First-principles data

| crystal | symmetry | case | functional | remark | result |
|---|---|---|---|---|---|
| Ge3Se2Te | P21/m | S dopant on a Te site, substitution level 1/8 | PET-OMat-S (machine-learned potential) | - | substitution energy -0.27 eV |
| SiSn | Pmna | - | r2SCAN+rVV10 | - | ΔEf 0.13 eV per atom |
| AuCu4Ag2In2 | C2/m | - | PET-OMat-S (machine-learned potential) | - | arithmetic mean of the Voigt and Reuss shear moduli 21.81 GPa; VRH Young's modulus 60.94 GPa; ω_max(Γ) of the simulation cell 173.8 cm^-1; ν_VRH 0.397; longitudinal wave speed cL in a polycrystal 3.524 km/s; polycrystalline shear wave velocity 1.458 km/s |
| GaAl3As4 | Cm | neutral As self-interstitial, 32-atom host supercell, chemical potentials taken from the elemental phases | hybrid DFT (HSE06) | doubtful: it includes the strain energy of another functional's geometry | formation energy 3.67 eV |
| Ca2MnNi4As3 | P-4m2 | neutral H in an interstitial position, 30-atom host supercell | DFT (LDA) | not the ground state | density of states within about 0.4 eV of the Fermi energy 0.643 states/eV per atom; spin polarization near EF 3.05 %; total spin moment per cell 11.48 μB; largest single-site spin moment (m_max) 3.790 μB |
| ScZrSi | P4/nmm | (100) surface, 12.0 Å film | WC | doubtful: it includes the strain energy of another functional's geometry | surface formation energy 1.76 J m⁻² |
| Zn3S2Te (11-20) | P3m1 | 5.9 Å thick film | DFT (r2SCAN) | - | theoretical bandgap energy 2.42 eV |
| Lu3TlC | Pm-3m | Si dopant on a C site, substitution level 1/8 | DFT (r2SCAN) | - | substitution energy 2.65 eV |